First-principles data

Formula	Space group	System	Method	Remark	Result
amorphous HfO2/amorphous SiO2 heterostructure	-	O atom (bonded to 3 Hf at 2.04 to 2.11 Å; 3.1 Å from the defect's centre; 2.1 Å into the amorphous HfO2 from the interface) at interstitial H (charge -1; 5.2 Å into the amorphous HfO2 from the interface) in a stack	HSE06 ΔSCF	atoms' shifts narrowly missed their lab check; one small model of the interface; includes a wider rearrangement of the stack	ΔEB(O 1s) referenced to the average line position inside the a-HfO2 layer without the defect -0.27 eV
reaction Si3H8* → SiH3SiH2* + SiH3* on Si-terminated IrSi(011) (axes b < a < c) precovered with 4.4 PF3 per nm²	-	1.57 nm² cell	RPBE//rev-vdW-DF2	further bonds break past the saddle; the reactant is unbound in this method, so this means little	reaction barrier measured from the adsorbed reactant 3.09 eV
OH-terminated α-cristobalite SiO2(101), 4.9 single SiOH/nm²	-	reaction O-H* + FeCp2 → O-Fe(C5H5)* + CpH (first ligand exchange), 1.63 nm² cell	RPBE//r²SCAN+rVV10	not checked against measurements	adsorption energy before reaction, E(adsorbed) − E(separated) 0.22 eV; E_rxn (separated products vs. separated reactants) 1.72 eV; overall reaction energy at the best site found, separated reactants to separated products 1.75 eV
monoclinic HfO2(-111) hydroxylated to 2.3 bridged and 2.3 terminal OH groups/nm²	-	surface O atom (bonded to 3 Hf, and to Hf of the adsorbate; 1.2 Å below the adsorbate-free surface's top heavy atom) beside the adsorbed product of the step O-Hf(NEtMe)3* + O → O-Hf(NEtMe)2(NMeCHMe)* + OH (earlier: Hf(NEtMe)4 binds at O-H and loses NEtMe as HNEtMe), coverage 0.76 per nm²	r²SCAN+rVV10	the product may have lower forms	O-Hf bond length (min) 2.21 Å; O-Hf bond length (max) 2.29 Å; distance from surface O to the bonded Hf atom of the adsorbate 2.16 Å
bare rutile GeO2(110)	-	ordered monolayer of the amine C6H7N (R-NH2 → RNH2*, R = phenyl), 4.2 molecules per nm², 3 per cell	rev-vdW-DF2	this kind of calculation missed its lab check; sensitive to the slab's thickness; not every molecule is bonded to the surface	molecular layer thickness, taken as the vertical distance from the uncoated surface's top atom to the layer's top atom, H not counted 4.5 Å
HfSi2	Cmcm	free-standing 1.82 nm thick (001) film, 10 atomic layers	r²SCAN	-	relaxed interlayer distance between layers 1 and 2 from the top 1.762 Å; relaxed interlayer distance between layers 2 and 3 from the top 1.856 Å; relaxed interlayer distance between layers 3 and 4 from the top 1.818 Å
amorphous indium gallium zinc oxide with an atomic ratio of In:Ga:Zn = 1:2:1	-	O atom (bonded to 1 In, 1 Ga and 1 Zn; to 1 In, 2 Ga and 1 Zn without the defect; 3.26 Å from the defect) at an O vacancy holding one H (charge -1; as H on metal; the missing O was bonded to 1 In, 1 Ga and 1 Zn; nearest metals Zn at 1.7 Å, Ga at 1.9 Å, In at 2.6 Å, Ga at 3.0 Å and Ga at 3.4 Å)	LAK on r²SCAN geometries	such values missed their lab check; a learned potential made the glass; it may ionize in a larger cell; metals trap two of the electrons, and in HSE06 such forms are almost never as stable as charge +1	nuclear quadrupole coupling constant C_Q of ¹⁷O 4.64 MHz
[MoO(C5H7O2)(OH)2(H2O)](aq)	-	distorted octahedral, doublet, ligand bound by 2 carbonyl O; ligand, in any protonation state: acetylacetonate	ωB97M-V/SMD//B3LYP-D4 with no outer waters	-	IAO net charge q(Mo) 1.79 e; intrinsic atomic orbital charge on the acetylacetonate ligand -0.37 e; average OH ligand charge (IAO) -0.47 e; IAO partial charge on the oxo oxygen -0.58 e; aqua ligand charge (IAO) 0.09 e; intrinsic atomic orbital (IAO) charge of the most positive hydrogen 0.424 e
hydroxylated rutile SnO2(110), with 4.7 terminal OH and 4.7 bridging OH per nm²	-	ordered monolayer of the aminosilane C10H17NSi (O-H* + R-SiMe2(NMe2) → O-SiMe2R* + HNMe2, R = phenyl), 3.11 molecules per nm², 2 per cell	r²SCAN+rVV10 on rev-vdW-DF2 geometries	not checked against measurements; sensitive to the slab's thickness	ΔE_rxn per molecule (vs uncoated surface + gas, negative if favourable) -0.42 eV
vacuum-separated Hf0.5Zr0.5O2 (010) slab containing 6 cation planes and constructed from the non-centrosymmetric orthorhombic structure (space group Pca2_1)	-	polar axis c, Hf and Zr in alternate planes, 2×1 cell, bare, doped with 1 Si for Hf per 53 Å² cell, dopants in the second cation layer	r²SCAN on r²SCAN+rVV10 geometries	not checked against measurements	ΔE_sol (reactant α-cristobalite, product m-HfO2) -0.028 eV per Si; change in the vacuum level difference across the slab relative to the undoped slab (surface closer to the dopants minus surface farther away) 0.13 eV
C	Fd-3m	Co on C's site, net spin 1 μB at charge 0 and 2 μB at charge -1	HSE06	-	(0/-1) thermodynamic transition level above the valence band edge 3.26 eV; (0/-1) thermodynamic transition level below the conduction band edge 2.03 eV
amorphous indium zinc oxide with an atomic In:Zn ratio of 1:5	-	Zn atom (bonded to 4 O and 1 H; to 4 O without the defect; 1.81 Å from the defect) at interstitial H (charge -1; as H on metal; nearest metals Zn at 1.6 Å, Zn at 1.8 Å, Zn at 2.2 Å, Zn at 3.3 Å and Zn at 3.3 Å)	HSE06 on r²SCAN geometries	such values missed their lab check; a learned potential made the glass; usually not the lowest form at this charge; includes a lasting rearrangement of the glass	⁶⁷Zn quadrupole coupling C_Q (eQV_zz/h) 19.7 MHz